Task: estimate the DFT (LDA) result for GaGeSiO$_{6}$ in No. 3 ((010) in-plane biaxial strain of +0.75%).
Answer: average DOS within approximately ±0.2 eV of the Fermi level 0.876 states/eV per atom, E(ε) − E(0) 0.187 meV/atom and mean in-plane stress σ$_{∥}$ (positive = tensile) 0.380 GPa

Task: estimate the DFT-PBE result for In$_{4}$PBi$_{3}$ in No. 38 (-0.5% [010] uniaxial strain).
Answer: average DOS within approximately ±0.2 eV of the Fermi level 0.421 states/eV per atom

Task: estimate the SCAN result for Ti4Al2CN in P-3m1 (+0.75% biaxial strain in the (0001) plane).
Answer: average DOS within approximately ±0.2 eV of the Fermi level 0.430 states/eV per atom

Q: What does DFT-PBE give for silver indium ditelluride in No. 160?
A: The average DOS within approximately ±0.2 eV of the Fermi level is 0.202 states/eV per atom and the mean carrier speed at the Fermi energy is 3.286 10⁵ m/s.

Task: estimate the DFT-r2SCAN result for AlNiIrRh in No. 160.
Answer: average DOS within approximately ±0.2 eV of the Fermi level 1.283 states/eV per atom

Q: What does DFT-PBEsol give for OsLiBa$_{2}$O$_{6}$ in No. 225 ((111) in-plane biaxial strain of +1.5%)?
A: The average DOS within approximately ±0.2 eV of the Fermi level is 0.514 states/eV per atom.

Task: estimate the DFT-PBE result for Pt$_{4}$NbBa in No. 216.
Answer: average DOS within approximately ±0.2 eV of the Fermi level 1.173 states/eV per atom

Task: estimate the DFT-r2SCAN result for BiCd$_{2}$Cl in No. 160.
Answer: average DOS within approximately ±0.2 eV of the Fermi level 0.196 states/eV per atom and mean carrier speed at the Fermi energy 3.863 10⁵ m/s

Task: estimate the DFT-PBE result for MoReSe4 in P-6m2.
Answer: average DOS within approximately ±0.2 eV of the Fermi level 0.548 states/eV per atom

Q: What does vdW-DF-cx give for TiMoTe$_{4}$ in No. 123 ((001) in-plane biaxial strain of -0.75%)?
A: The average DOS within approximately ±0.2 eV of the Fermi level is 1.181 states/eV per atom, the spin polarisation near the Fermi level is -3.44 % and the maximum spin magnetic moment on a single atom is 1.151 μ_B.

Task: estimate the DFT-r2SCAN result for FeNi in No. 99.
Answer: average DOS within approximately ±0.2 eV of the Fermi level 0.739 states/eV per atom, spin polarisation near the Fermi level -61.34 % and maximum spin magnetic moment on a single atom 3.108 μ_B
Experiment gives Fe0.5Ni0.5 (alloy, Fm-3m) an ordered moment of 2.54 μB (single crystal, for Fe, 300 K, disordered, neutron scattering).

Task: estimate the DFT (LDA) result for a sheet of ReSSe.
Answer: average DOS within approximately ±0.2 eV of the Fermi level 0.546 states/eV per atom

Q: What does DFT-PBEsol give for Heusler Ga$_{2}$IrLi ((001) in-plane biaxial strain of -3%)?
A: The average DOS within approximately ±0.2 eV of the Fermi level is 0.384 states/eV per atom, the mean carrier speed at the Fermi energy is 7.890 10⁵ m/s and the mean in-plane stress σ$_{∥}$ (positive = tensile) is -1.317 GPa.

Q: What does SCAN give for Al$_{2}$Sn in No. 164 (in the unit cell of GaAl$_{2}$)?
A: The average DOS within approximately ±0.2 eV of the Fermi level is 0.397 states/eV per atom.

Q: What does vdW-DF-cx give for In$_{3}$SbTe$_{6}$ in No. 160 (in the unit cell of Bi$_{3}$SbTe$_{6}$)?
A: The average DOS within approximately ±0.2 eV of the Fermi level is 0.327 states/eV per atom.

Task: estimate the r2SCAN+rVV10 result for NbTiSr$_{2}$O$_{6}$ in No. 123 ((001) in-plane biaxial strain of -1%) (remark: doubtful: the k-mesh, or the interpolation on it, may be too coarse).
Answer: average DOS within approximately ±0.2 eV of the Fermi level 0.198 states/eV per atom

Task: estimate the SCAN result for NbSiC2 in R3m.
Answer: average DOS within approximately ±0.2 eV of the Fermi level 0.431 states/eV per atom and mean carrier speed at the Fermi energy 3.492 10⁵ m/s

Q: What does SCAN give for TiGe in No. 225?
A: The average DOS within approximately ±0.2 eV of the Fermi level is 0.261 states/eV per atom and the mean carrier speed at the Fermi energy is 3.860 10⁵ m/s.

Task: estimate the DFT-PBE result for ReTiNb$_{2}$ in No. 10 ((001) biaxial strain, ε$_{∥}$ = +2.4%, ε$_{⊥}$ = 0).
Answer: average DOS within approximately ±0.2 eV of the Fermi level 1.053 states/eV per atom, E(ε) − E(0) 24.76 meV/atom and mean in-plane stress σ$_{∥}$ (positive = tensile) 9.282 GPa

Task: estimate the DFT-PBEsol result for ZrCe in No. 166 ((0001) in-plane biaxial strain of +1.5%).
Answer: average DOS within approximately ±0.2 eV of the Fermi level 2.470 states/eV per atom, mean carrier speed at the Fermi energy 2.642 10⁵ m/s, E(ε) − E(0) 3.550 meV/atom and mean in-plane stress σ$_{∥}$ (positive = tensile) 1.767 GPa

Q: What does DFT (LDA) give for VWS4 in P-6m2?
A: The average DOS within approximately ±0.2 eV of the Fermi level is 0.507 states/eV per atom and the maximum spin magnetic moment on a single atom is 0.000 μ_B.

Q: What does WC give for InPd in No. 221?
A: The average DOS within approximately ±0.2 eV of the Fermi level is 0.355 states/eV per atom.

Task: estimate the DFT-PBE result for MoMnCN in No. 187 (sheared by +2.25% between the [0001] and [1$\bar{1}$00] axes).
Answer: average DOS within approximately ±0.2 eV of the Fermi level 0.650 states/eV per atom, spin polarisation near the Fermi level -9.92 % and maximum spin magnetic moment on a single atom 2.399 μ_B

Q: What does DFT-PBE give for AlCu in No. 166?
A: The average DOS within approximately ±0.2 eV of the Fermi level is 0.347 states/eV per atom and the mean carrier speed at the Fermi energy is 8.805 10⁵ m/s.